ωB97M-V//PBE0-D3(BJ) gives the gas-phase reaction AlI3 + H2S → AlI2(SH) + HI (remark: not checked against measurements; the saddle lies below the separated products; the barrier from the reactants' complex may be much higher) an activation enthalpy at 298 K (one step, from separated reactants) of 17.2 kJ/mol, a Gibbs energy of activation at 298 K and 1 bar (one step, from separated reactants) of 57 kJ/mol, a Gibbs energy of activation at 500 K and 1 bar (one step, from separated reactants) of 86 kJ/mol and a Gibbs energy of activation at 700 K and 1 bar (one step, from separated reactants) of 114 kJ/mol. r2SCAN-D4//PBE0-D3(BJ) gives the gas-phase reaction Ir(Me-amd)3 + H2O → Ir(OH)(Me-amd)2 + HMe-amd (Me-amd: N,N'-dimethylacetamidinato) (remark: not checked against measurements; the saddle lies below the separated products; the barrier from the reactants' complex may be much higher) an activation enthalpy at 298 K (one step, from separated reactants) of 44.5 kJ/mol. CCSD(T)//PBE0-D3(BJ) predicts that the gas-phase reaction GaH3 + HF → GaH2F + H2 (remark: not checked against measurements; the barrier from the reactants' complex may be much higher) has an activation enthalpy at 298 K (one step, from separated reactants) of 23.6 kJ/mol. ωB97M(2)//PBE0-D3(BJ) predicts that the gas-phase reaction Rh(acac)3 + NH3 → Rh(NH2)(acac)2 + Hacac (acac: acetylacetonato) (remark: not checked against measurements; the saddle lies below the separated products; a lower saddle may have been missed; the barrier from the reactants' complex may be much higher) has an activation enthalpy at 298 K (one step, from separated reactants) of 109.5 kJ/mol. CCSD(T)//ωB97X-D3(BJ) gives the gas-phase abstraction Si(CH3)4 + OH → Si(CH2)(CH3)3 + H2O (remark: the same calculation in ωB97M-V missed its lab check on activation energies) an activation enthalpy at 298 K (from separated reactants, doublet path) of 5.7 kJ/mol. CCSD(T)//ωB97X-D3(BJ) gives the abstraction SiF4(g) + SiH3(g) → SiF3(g) + SiH3F(g) (remark: the same calculation in ωB97M-V missed its lab check on activation energies) an activation enthalpy at 298 K (from separated reactants, doublet path) of 135.2 kJ/mol. r2SCAN-D4//ωB97X-D3(BJ) gives the gas-phase protolysis Pt(acac)2 + HI → Pt(acac)I + Hacac (Hacac: acetylacetone (enol), acac: acetylacetonate) (remark: the same calculation in ωB97M-V missed its lab check on activation energies; the saddle lies below the separated products) an activation enthalpy at 298 K (from separated reactants, singlet path) of 92.5 kJ/mol. r2SCAN-D4//ωB97X-D3(BJ) predicts that the ligand redistribution MoI4(g) + SiH2Cl2(g) → MoClI3(g) + SiH2ClI(g) (remark: not checked against measurements) has an activation enthalpy at 298 K (from separated reactants, triplet path) of 86.7 kJ/mol. r2SCAN-D4//ωB97X-D3(BJ) gives the formation of CoH(tmeda)Cl and SiH3SiH2Cl from Co(tmeda)Cl2 and Si2H6 by gas-phase ligand exchange (tmeda: tetramethylethylenediamine) (remark: not checked against measurements; the saddle lies below the separated products) an activation enthalpy at 298 K (from separated reactants, quartet path) of 89.9 kJ/mol. ωB97M-V//ωB97X-D3(BJ) predicts that the gas-phase conversion of AlF3 to Al(SiH3)F2 via silylation by Si2H6 with release of SiH3F (remark: not checked against measurements) has an activation enthalpy at 298 K (from separated reactants, singlet path) of 70.9 kJ/mol. ωB97M-V//PBE0-D3(BJ) gives the gas-phase reaction TaF4(NEt2) → TaHF4 + EtN=CHMe (remark: not checked against measurements; the saddle lies below the separated products) an activation enthalpy at 298 K (one step) of 166.6 kJ/mol, a Gibbs energy of activation at 298 K and 1 bar (one step) of 169 kJ/mol, a Gibbs energy of activation at 500 K and 1 bar (one step) of 169 kJ/mol and a Gibbs energy of activation at 700 K and 1 bar (one step) of 169 kJ/mol. CCSD(T)//PBE0-D3(BJ) predicts that the gas-phase reaction WO2Cl2 + H2 → WO2HCl + HCl (remark: not checked against measurements) has an activation enthalpy at 298 K (one step, from separated reactants) of 150.2 kJ/mol. r2SCAN-D4//PBE0-D3(BJ) predicts that the gas-phase reaction Be(NEt2)2 → Be(NHEt)(NEt2) + C2H4 (remark: not checked against measurements) has an activation enthalpy at 298 K (one step) of 277.4 kJ/mol. CCSD(T)//PBE0-D3(BJ) predicts that the gas-phase reaction Al(CH3CH(CH3)O)Cl2 → AlHCl2 + CH3C(CH3)O (remark: the same calculation in ωB97M-V missed its lab check on main-group barriers; the saddle lies below the separated products) has an activation enthalpy at 298 K (one step) of 127.5 kJ/mol. PBE0-D3(BJ)//ωB97X-D3(BJ) gives the bimolecular gas-phase abstraction [Cu(dmap)2] + H → [Cu(CH3N(CH3)CHCH(CH3)O)(dmap)] + H2 (dmap: 1-dimethylamino-2-propoxide) (remark: the same calculation in ωB97M-V missed its lab check on activation energies) an activation enthalpy at 298 K (from separated reactants, singlet path) of 8.4 kJ/mol. PBE0-D3(BJ) predicts that the gas-phase reaction Ta(NtBu)(NMe2)3 + HF → Ta(NtBu)F(NMe2)2 + HNMe2 (remark: not checked against measurements; the reactants first form a complex; the barrier from the reactants' complex may be much higher) has an activation enthalpy at 298 K (one step, from separated reactants) of -32.3 kJ/mol and an activation entropy at 298 K and 1 bar (one step, from separated reactants) of -143 J/(mol K).